formula, space group, system, theory, remark, result
(2×2) fcc-hollow O adlayer (0.25 ML) on Ir(111) with a further 11.8 F per nm² adsorbed, -, 1.02 nm² cell, r2SCAN+rVV10, "a rebuilt layer, which a real surface needn't reach; r2SCAN+rVV10's magnetism here may be an artefact", "nbb,broken per simulation cell 15"
amorphous InGaZnO4 with 6.9 OH per nm², -, "band of the bend of OH bonded to Al and In (mixed with the bend of OH bonded to two Zn; the lower in wavenumber of 2 such; one mode per cell) at the reacting site before the step O-AlCl2* + H2O → O-AlCl(OH)* + HCl (earlier: AlCl3 monomer binds at O-H and loses Cl as HCl), 1.2 nm² cell", r2SCAN+rVV10, "such values missed their lab check in r2SCAN+rVV10; one small patch, and a learned potential made the glass", ω_harm 888 cm-1; ν̃_harm with H replaced by ²H 639 cm-1
aluminum, Fm-3m, "A-step kink (close-packed edge, square microfacet) on (111) terraces, unreconstructed, from the vicinal (15 13 23) surface with kinks 12.8 Å apart and terraces 9.3 Å wide", GGA-PBEsol, -, relaxation-induced lowering of the kink energy εk 46 meV; total coordination deficit per kink relative to the straight step (r_cut = 3.41 Å) 1
CaF2 (111) surface, -, "reaction Ca* + 2 F* + 2 Si(CH3)3(OCH3)(g) → Ca vacancy + Ca(OCH3)2(g) + 2 SiF(CH3)3(g) at a top Ca atom (originally bonded to 7 F), 1.52 nm² cell", HSE06-D3(BJ)//r2SCAN+rVV10, r2SCAN+rVV10 missed its lab check on which materials etch, net reaction energy per atom removed 6.71 eV
amorphous In-Ga-Zn-O (In:Ga:Zn = 4:1:1), -, "Zn atom (bonded to 4 O; 3.85 Å from the defect) at interstitial H (charge -1; as H on metal; nearest metals In at 1.8 Å, Zn at 2.0 Å, In at 2.6 Å, Ga at 3.0 Å and Ga at 3.2 Å)", r²SCAN, such values missed their lab check; a learned potential made the glass; usually not the lowest form at this charge, QCC C_Q for Zn-67 23.6 MHz; electric-field-gradient (EFG) asymmetry η 0.24
single Hf adatom at a close-packed step on the Pt(100) surface, -, -, transition-state theory on r2SCAN+rVV10, "this method missed its lab check on barriers; the adatom is metastable, as it's lower once it enters or rearranges the surface; the program warned about an electronic state; the prefactor is assumed, and may be tenfold off", frequency per pathway of exchange descent at the step edge at 25 °C 22000 s⁻¹; frequency per pathway of exchange descent at the step edge at 100 °C 910000 s⁻¹; frequency per pathway of exchange descent at the step edge at 250 °C 6.3e+07 s⁻¹; frequency per pathway of exchange descent at the step edge at 400 °C 6.6e+08 s⁻¹
amorphous In-Ga-Zn-O (In:Ga:Zn = 1:4:1), -, "Ga atom (neighbours O at 1.84, 1.85 and 1.85 Å; H at 1.54 Å; nearest metal Zn at 2.90 Å; 1.54 Å from the defect) at an O vacancy with one H 2.0 Å away (charge -1; as H on metal; the missing O was bonded to 1 In and 2 Ga; the metals nearest to the vacant site are Ga at 1.5 Å, In at 1.6 Å, Ga at 2.3 Å, Ga at 3.3 Å and Zn at 3.6 Å)", r²SCAN, "such values missed their lab check; a learned potential made the glass; metals trap two of the electrons, and in HSE06 such forms are almost never as stable as charge +1", NQCC C_Q for Ga-71 23.7 MHz; electric-field-gradient (EFG) asymmetry η 0.89
an O vacancy with added H near the interface of amorphous Al2O3 on β-Ga2O3(-201), -, 6.0 Å into the β-Ga2O3 from interface 1, HISS, one site in one model; the passivant doesn't stay bonded at the defect; its depth differs with its charge; the same calculation in HSE06 missed its lab check, ε(+3/+1) above the β-Ga2O3 valence band maximum 3.12 eV